Simulation summary

Compound & Space group & Case & Theory & Remark & Result \\
\hline
CsVF6 & R-3 & - & G0W0 with spin-orbit coupling & - & theoretical band gap 6.83 eV \\
Bi2Ge2S5 & P-3m1 & F on S's site & a hydrogen-like model (on r²SCAN+rVV10's band mass) & a hydrogen-like estimate & defect's deepest level by HSE06, from the nearer band edge 0.00 eV; F's donor level below the conduction-band bottom, by HSE06 0.00 eV \\
La6GaTe5 & P-3m1 & - & HSE & - & theoretical band gap 0.00 eV \\
manganese titanium oxide MnTiO$_{4}$ & P2$_{1}$/c, #14 & - & r²SCAN+U & - & bulk modulus 235 GPa \\
GaCl2F & Immm & - & r²SCAN+rVV10 & - & net magnetic moment 0.00 μB per atom \\
zinc indium oxide Zn$_{2}$In$_{2}$O$_{5}$ & R3m, #160 & - & HSE & - & formation energy -1.51 eV per atom \\
garnet-type La$_{3}$Sc$_{2}$Ga$_{3}$O$_{12}$ & - & - & r²SCAN & - & bulk modulus 152 GPa \\
copper gallium titanium oxide CuGa$_{7}$Ti$_{8}$O$_{28}$ & P1, #1 & - & HSE & - & largest atomic moment 1.04 μB; magnetisation 0.04 T \\
Bi$_{2}$Hf$_{24}$Zr$_{11}$Ge$_{11}$O$_{96}$ & C2, #5 & - & r²SCAN & - & volume 11.0 Å³ per atom \\
Na$_{4}$Rh$_{2}$As$_{4}$F & P4/mnc, #128 & - & r²SCAN+rVV10 & - & volume 18.2 Å³ per atom \\
lanthanum osmium silicide LaOs$_{2}$Si & Cmcm, #63 & (010) face & RPBE & on the La side of (010), next to La and Os & barrier to splitting adsorbed N2 in RPBE 0.58 eV; energy of N2's fragments side by side in RPBE -1.37 eV \\
intermetallic PtSn(211) slab & Pm-3m, #221 & - & r²SCAN+rVV10 & - & work function 4.43 eV \\
RbKAgSeCl & P4/nmm, #129 & - & r²SCAN+rVV10 & - & density 3.89 g/cm³; energy above competing phases 44 meV/atom; cohesive energy 3.13 eV/atom \\
NaHf2N3 & P-3m1 & - & r²SCAN & - & density 9.28 g/cm³; cohesive energy 6.36 eV/atom \\
La$_{5}$NSe$_{4}$(11-1) slab & C2/m, #12 & - & r²SCAN & - & work function 2.40 eV \\
Mg$_{3}$In$_{2}$AlP$_{3}$Se$_{2}$S & Pmn2$_{1}$, #31 & - & r²SCAN+rVV10 & - & density 3.50 g/cm³; energy above competing phases 49 meV/atom; cohesive energy 3.76 eV/atom \\